Simulation summary

Crystal & Space group & System & measured & Theory & Remark & Result \\
\hline
yttrium nickel borocarbide (YNi$_{2}$B$_{2}$C) & I4/mmm & (100) facet, d$_{slab}$ = 5.3 Å & - & DFT (PBE) & - & average DOS within approximately ±0.2 eV of the Fermi level 0.513 states/eV per atom \\
ordered Hf$_{0.5}$Zr$_{0.5}$H$_{2}$ & Imma & tantalum incorporated on the zirconium sublattice (site 2 of 2), 1 of 4 replaced & - & r2SCAN+rVV10 & - & average DOS within approximately ±0.4 eV of the Fermi level 0.245 states/eV per atom \\
zirconium oxide (ZrO$_{2}$) & Pca2$_{1}$ & (100) facet, d$_{slab}$ = 10.5 Å & ZrO2 (phase not stated): band gap 5.8 eV (gate oxide) & DFT (PBE) & doubtful: the cells may differ in a second way, such as a distortion that only some of them made, so their differences needn't come from the stated change & calculated energy gap 3.58 eV \\
α-PbO & P4/nmm & sheet, 3 layers & bulk PbO (α-PbO litharge, tetragonal, P4/nmm): band gap 1.92 eV & DFT-LDA & - & calculated energy gap 1.63 eV \\
(010) HgP$_{4}$ surface & P2$_{1}$/c & d$_{slab}$ = 7.8 Å & - & HSE06@PBE & - & calculated E$_{g}$ (direct) 1.190 eV \\
Ge$_{2}$SbScTe$_{5}$ & P3m1 & - & - & DFT-LDA & - & calculated max. energy gap near E$_{F}$ 0.424 eV; calculated ε(lowest unoccupied) − ε(highest occupied) 0.424 eV \\
ZnSnBr6 & - & sheet & - & DFT (PBE) & - & electron affinity 5.18 eV \\
AgAl4 & C2/m & (100) surface, 4.1 Å film & - & EAM (force field) & - & γ$_{surf}$ 1.13 J/m² \\
(110) β-mercuric sulfide surface & - & d$_{slab}$ = 22.9 Å & HgS (phase not stated): ionisation energy 5.9 eV (photoelectric threshold) & PBEsol+D3(BJ) & - & ionisation energy 5.54 eV \\
rock-salt indium(III) nitride & Fm-3m & - & - & optB88-vdW & - & average DOS within approximately ±0.4 eV of the Fermi level 0.029 states/eV per atom \\
CsTlClI & P4mm & (110) surface, 10.3 Å film & - & DFT (PBEsol) & - & electron affinity 2.15 eV \\
HfZrN2 & P4/mmm & - & - & WC & - & transverse wave speed c$_{T}$ in a polycrystalline solid 3.950 km/s; Debye temperature derived from elastic moduli 575.7 K \\